Simulation summary

wurtzite ZnO (space group P63mc), interstitial C, with the pure elements as reservoirs
functional: r2SCAN with HSE06 band edges
remark: a lower state may be missing; not checked against measurements
defect formation energy at mid-gap: 3.40 eV
preferred defect charge q with the electron chemical potential at mid-gap: 2 e

diamond-cubic germanium (space group Fd-3m), point defect Ni_{Ge}, μi = μi(pure element) for every species
functional: r2SCAN with HSE06 band edges
remark: an unsure finite-size correction; not checked against measurements
defect formation energy at mid-gap: 1.13 eV
preferred defect charge q with the electron chemical potential at mid-gap: -1 e